First-principles data

orthorhombic Zr2S3Se (space group No. 31), 2D form, 4 layers
functional: DFT-LDA
computed direct gap Eg,dir: 0.602 eV